Sr2HfZrO6 (space group P21/m) / r²SCAN / calculated band gap: 4.49 eV
Na7H2P3O12 (space group Pmn21) / DD-RSH-CAM / calculated band gap: 8.82 eV